[TM] potassium gold arsenide (K3Au3As2) (R-3m), Mg_Au, 1 in every 12 substituted (remark: doubtful: it includes the strain energy of another functional's geometry): ΔE_sub = 0.15 eV
[r2SCAN+SOC] (110)-oriented intermetallic PtCu4 surface (I4/mmm), 7.7 Å thick layer: electron work function = 4.93 eV
[PET-OMat-S (machine-learned potential)] tantalum molybdenum nitride (Ta2MoN3) (P-62m), neutral Ta_Mo, 36-atom supercell, referenced to the pure elements: defect formation enthalpy ΔHf = -1.41 eV
[PBEsol] yttrium cobalt antimonide (YCoSb2) (P4/nmm): aggregate shear-wave velocity VS = 2.417 km s⁻¹, Debye temperature ΘD from the average sound velocity = 289.2 K
[PET-OMAD-S (machine-learned potential)] intermetallic V2Mo2Al3 (R-3m): formation energy = -0.15 eV/atom
[PET-OMat-S (machine-learned potential)] intermetallic Sc12FeAl3 (P4/mmm), neutral Fe_Sc (site 2 of 5), 32-atom supercell, referenced to the pure elements: defect formation enthalpy ΔHf = 0.59 eV
[BEEF-vdW] wurtzite CdS, Fe_Cd, 1 in every 18 substituted: M_tot per cell = 4.001 μB, maximum spin magnetic moment on a single atom = 3.321 μB
[r2SCAN] Bi2SbGaTe6, P_Te (site 5 of 6) in a sheet, 1 in every 12 substituted (remark: doubtful: the cells may differ in a second way, such as a distortion that only some of them made, so their differences needn't come from the stated change): calculated largest energy gap near the Fermi level = 0.724 eV
[HSE06] intermetallic Ir7Pt (Fm-3m): DOS within ~0.4 eV of EF = 0.855 states/eV per atom
[MACE-MPA-0 (machine-learned potential)] (101)-oriented intermetallic TiVZn4 surface (P4/mmm), 10.6 Å thick layer: γ_surf = 1.42 J/m2
[mTASK] intermetallic CoNi2Sn4 (R-3m), Al_Ni, Al doping level: 25%: DOS within ~0.4 eV of EF = 0.473 states/eV per atom
[mBEEF] scandium nickel phosphide (Sc3Ni4P4) (C2/m), neutral v_P (9-fold site), 33-site supercell: DOS within ~0.4 eV of EF = 0.419 states/eV per atom
[r2SCAN+rVV10+SOC] Ba6Pt2Au (P-31m), (10-10) surface, 6.8 Å film: electron work function = 2.29 eV
[optPBE-vdW] tin germanide (SnGe11) (Pm), neutral O_i, 24-site supercell: DOS within ~0.4 eV of EF = 0.058 states/eV per atom
[r2SCAN] intermetallic V2W (I4/mmm), Cr_V, 1 in every 18 substituted: a = 3.046 Å, c-axis lattice parameter = 9.062 Å, ⟨dNN⟩ (dopant site, 8-fold coordination) = 2.603 Å, change in average atomic volume = -0.570 %
[HSE06] strontium scandium silver selenide (SrScAgSe3) (Cmcm): optical transition energy (median) = 5.463 eV